First-principles data

We ran r2SCAN+rVV10 with HSE06 band edges on CuAu3(110) on a Si3Ge(112) [diamond structure (110)] substrate (remark: this method failed a lab check: a barrier's change between two metals on one substrate) and found that its electron barrier height is 0.62 eV and its hole barrier height is 0.21 eV.
We ran r2SCAN+rVV10 with HSE06 band edges on ScPd3(110) on a CaIn2P2(10-10) substrate (remark: this method failed a lab check: a barrier's change between two metals on one substrate) and found that its electron barrier height is 1.28 eV and its hole barrier height is -0.14 eV.
We ran r2SCAN+rVV10 with HSE06 band edges on Rh2P(111) on a trigonal La2O3(0001) substrate (remark: this method failed a lab check: a barrier's change between two metals on one substrate) and found that its electron barrier height is 2.26 eV and its hole barrier height is 3.01 eV.
We ran r2SCAN+rVV10 with HSE06 band edges on Pm-3m ZrIr3(111) on R-3m Ba3V2O8(0001) (remark: this method failed a lab check: a barrier's change between two metals on one substrate) and found that its electron barrier height is 1.08 eV and its hole barrier height is 4.26 eV.
We ran r2SCAN+rVV10 with HSE06 band edges on NiSi2(111)/1L-MoSSe (Se side down) (remark: this method failed a lab check: a barrier's change between two contacts, against spectra) and found that its electron barrier height is 0.835 eV and its hole barrier height is 1.113 eV.
We ran r2SCAN with HSE06 band edges on a Nb2AlC contact to diamond(111) (remark: this method failed its lab check) and found that its electron barrier height is 4.41 eV and its hole barrier height is 0.89 eV.
When LaSb(100) on a BaSiF6(11-20) substrate is calculated with r2SCAN+rVV10 with HSE06 band edges (remark: this method failed a lab check: a barrier's change between two metals on one substrate), the electron barrier height is 3.26 eV and the hole barrier height is 7.06 eV.
We ran r2SCAN+rVV10 with HSE06 band edges on Ag(111) on Nb2O5(110) (B-type pentoxide structure) and found that its electron barrier height is 1.24 eV.
We ran r2SCAN+rVV10 with HSE06 band edges on the SiC(11−20) (4H structure)–Na(110) interface and found that its electron barrier height is 1.43 eV.
We ran r2SCAN+rVV10 with HSE06 band edges on Cr(110) on K-ended KMgF3(001) (cubic perovskite structure) and found that its electron barrier height is 4.09 eV.
When Hf5Te4(110) on a Sb2S3(100) substrate is calculated with r2SCAN+rVV10 with HSE06 band edges (remark: this method failed a lab check: a barrier's change between two metals on one substrate), the electron barrier height is 0.60 eV and the hole barrier height is 1.18 eV.
We ran r2SCAN with HSE06 band edges on a Sc3Si5 contact to Si(001), with interfacial Er (remark: this method failed its lab check; 4f levels left out) and found that its electron barrier height is 0.04 eV and its hole barrier height is 1.08 eV.
When WC(10-10) on a SrS(100) substrate is calculated with r2SCAN+rVV10 with HSE06 band edges (remark: this method failed a lab check: a barrier's change between two metals on one substrate), the electron barrier height is 1.82 eV and the hole barrier height is 1.60 eV.
We ran r2SCAN+rVV10 with HSE06 band edges on YPd3(110) on a ferroelectric orthorhombic HfO2(110) substrate (remark: this method failed a lab check: a barrier's change between two metals on one substrate) and found that its electron barrier height is 1.93 eV and its hole barrier height is 4.12 eV.
We ran r2SCAN+rVV10 with HSE06 band edges on ZrSi2(010) on an AlN(11-20) substrate (remark: this method failed a lab check: a barrier's change between two metals on one substrate) and found that its electron barrier height is 2.25 eV and its hole barrier height is 3.39 eV.
When Nb3Te4(10-10) on a SrAu2O4(112) substrate is calculated with r2SCAN+rVV10 with HSE06 band edges (remark: this method failed a lab check: a barrier's change between two metals on one substrate), the electron barrier height is 1.39 eV and the hole barrier height is 1.74 eV.
When the interface between a-Ta0.7Si0.3O2.35 and InGaAs2 is calculated with r2SCAN with hybrid band edges (remark: a learned potential made the glass; this method failed its lab check), the CBO (Ta0.7Si0.3O2.35 relative to InGaAs2) is 2.303 eV and the VBO (InGaAs2 relative to Ta0.7Si0.3O2.35) is 3.362 eV.
We ran r2SCAN+rVV10 with HSE06 band edges on BaMoO3(111) on an ilmenite-type CaSnO3(0001) substrate (remark: this method failed a lab check: a barrier's change between two metals on one substrate) and found that its electron barrier height is -0.13 eV and its hole barrier height is 4.93 eV.
We ran r2SCAN with HSE06 band edges on a Pt2Ge contact to AlGaN2(0001) (remark: this method failed its lab check) and found that its electron barrier height is 2.43 eV and its hole barrier height is 1.75 eV.
When B_Si at the WSi2(110)/Si(001) interface (1.12×10¹⁴/cm²) is calculated with r2SCAN meta-GGA (remark: an idealized interface; this method failed its lab check), the Schottky barrier height for electrons is 0.56 eV and the p-type SBH is 0.22 eV.
We ran r2SCAN+rVV10 with HSE06 band edges on TiB(001) on a SrCuAs(10-10) substrate (remark: this method failed a lab check: a barrier's change between two metals on one substrate) and found that its electron barrier height is 0.46 eV and its hole barrier height is 0.07 eV.
When NbN(100)/1L-α-In2Se3 (octahedral In down) is calculated with r2SCAN+rVV10 with HSE06 band edges (remark: the sheet didn't stay whole; this method failed a lab check: a barrier's change between two contacts, against spectra), the electron barrier height is -0.443 eV and the hole barrier height is 1.98 eV.
When TiAl(101) on a SiO2(101) (I-42d) substrate is calculated with r2SCAN+rVV10 with HSE06 band edges (remark: this method failed a lab check: a barrier's change between two metals on one substrate), the electron barrier height is 2.27 eV and the hole barrier height is 5.56 eV.
We ran r2SCAN with HSE06 band edges on a Re contact to F-terminated diamond(110) (remark: this method failed its lab check) and found that its electron barrier height is 1.21 eV and its hole barrier height is 4.08 eV.